Calculated properties

Compound & Space group & System & Functional & Remark & Result \\
\hline
amorphous InGaZnO4 (cooled at 3 K/ps) & - & In atom (bonded to 6 O; 2.85 Å from the defect) at interstitial H (charge +1; as a hydroxyl; nearest metals Ga at 2.3 Å, In at 2.5 Å, In at 2.8 Å, In at 3.1 Å and Zn at 3.2 Å) & LAK on r2SCAN geometries & such values missed their lab check, which had only other elements; a learned potential made the glass & ¹¹⁵In quadrupolar coupling constant C_Q 183 MHz \\
Li$_3$In$_2$ & R$\bar{3}$m & r2SCAN-relaxed structure & DFT-r2SCAN & - & specific Sharvin conductance, (0001) plane 0.371 ×10¹⁵ S/m²; specific Sharvin conductance, (10$\bar{1}$0) plane 0.462 ×10¹⁵ S/m²; specific Sharvin conductance, (11$\bar{2}$0) plane 0.464 ×10¹⁵ S/m²; specific Sharvin conductance, (10$\bar{1}$1) plane 0.445 ×10¹⁵ S/m² \\
gaseous Si(nBu)F3 & - & name: butyltrifluorosilane & ωB97X-D3(BJ) & - & distance from the silicon centre to a ligand carbon atom 1.834 Å; distance from the silicon centre to a ligand fluorine atom 1.586 Å; C–Si–F valence angle 112 degrees; θ_F-Si-F 107 degrees \\
freestanding ($\bar{1}$01)-oriented monoclinic HfO$_2$ (P21/c) thin film with a thickness of 8 cation layers & - & biaxially strained by +1.5%, no adsorbates & HSE06 on r2SCAN+rVV10 geometries & this method missed its lab check; the k-mesh can miss a band edge & mean bulk-based ionization potential (IP) of the top and bottom surfaces 7.30 eV \\
Al & Fm-3m & cleavage through a sheet of S on Al sites in the (111) plane, 3.63 S per nm² or 1 per 4 primitive cells of the plane, neutral cell, cut between atomic planes 2.30 Å apart & r2SCAN+rVV10 on r2SCAN geometries & not checked against measurements & relaxed work of separation W$_{sep}$ (both surfaces combined) 1.225 J m⁻² \\
dissociative electron capture by Au(OH) in the gas phase to form Au⁻ and OH & - & - & ωB97M-V//ωB97X-D3(BJ) & not checked against measurements; unsure, as CCSD(T) disagrees & E$_{th}$ (thermochemical, 0 K) 0.45 eV \\
the (22-41)[1-100] symmetric tilt grain boundary in hcp Ti & - & - & DFT-r2SCAN & r2SCAN puts another bulk phase lower; may depend on the cell's size & r$_{max}$ of interstitial sites (site centre to nearest nucleus) 2.07 Å \\
4H-KNbO$_3$ & - & P21, fully optimized at zero pressure & r2SCAN+rVV10 & not checked against measurements; the 4H hexagonal cell's phonons weren't tested & smallest unit-cell parameter 5.833 Å; middle lattice parameter 5.915 Å; largest of the lattice constants a, b and c 9.664 Å; V$_f$.u. 71.76 Å³; Δr$_{max}$ from ideal atomic positions 0.27 Å \\
reaction chd* → cyclo[CH2CHCHCHCHCH]* + H* on N/Ti-terminated TiN(100) & - & chd: 1,3-cyclohexadiene & harmonic transition-state theory on r2SCAN+rVV10//rev-vdW-DF2 & the same calculation in rev-vdW-DF2 missed its lab check on barriers & base-10 logarithm of the forward reaction rate constant in s⁻¹ at 200 °C 2.9; base-10 logarithm of the forward reaction rate constant in s⁻¹ at 300 °C 4.6; base-10 logarithm of the forward reaction rate constant in s⁻¹ at 400 °C 5.7; common logarithm of the rate constant of the back reaction in s⁻¹ per site, at 300 °C and unit coverages 3.8; log10 of the reaction probability per gas-surface collision at 300 °C -4.0 \\
Al substituting for Ga, with H added, near the a-SiO$_2$/a-InGaZnO$_4$ interface & - & 2.6 Å into the a-InGaZnO$_4$ from interface 1 & DFT-r2SCAN & one site in one model; not checked against measurements & binding energy relative to interstitial H 6.0 Å into amorphous InGaZnO$_4$, bound positive, Fermi level at the amorphous InGaZnO$_4$ valence band edge 0.17 eV; E$_{bind}$ (> 0 if bound) relative to interstitial H 6.0 Å into amorphous InGaZnO$_4$, E$_F$ at mid-gap (a-InGaZnO$_4$) 0.17 eV; E$_{bind}$ (> 0 if bound) relative to interstitial H 6.0 Å into amorphous InGaZnO$_4$, E$_F$ at CBM (a-InGaZnO$_4$) 0.17 eV \\
F-doped silicon oxide (SiOF) with 7 at.% F (amorphous Si$_{36}$F$_8$O$_{68}$ model) & - & one Ar atom, at rest in the lowest-energy site of one cell, centered 3.44 Å from the nearest atom of the pristine glass, shortest contact Ar–O 3.45 Å & r2SCAN+rVV10 & the glass is a bond-switching model & harmonic vibrational frequency of the guest's highest mode with the glass atoms frozen 40 cm-1; 2nd largest harmonic wavenumber of the guest species with the host immobilized 20 cm-1 \\
layer of adsorbed AlF on the Al-terminated γ-TiAl(110) slab & - & in-plane cell area 1.37 nm² & RPBE//rev-vdW-DF2 & not checked against measurements; at best metastable in rev-vdW-DF2; lies above a mixture of thinner and denser layers in rev-vdW-DF2 & average adsorption energy per adsorbate at a coverage of 11.0 nm⁻² (negative if bound) -1.56 eV \\